Computed values

Q: What does PET-MAD-S 1.6 (machine-learned potential) give for TiCuAl₃ (#156)?
A: The lowest optical-branch frequency at the BZ center (negative for an imaginary mode) is 148.3 cm^-1.

Task: estimate the HSE06 result for HfTiCN (#109) (on the lattice of HfZrCN).
Answer: density of states within about 0.2 eV of the Fermi energy 0.253 states/eV per atom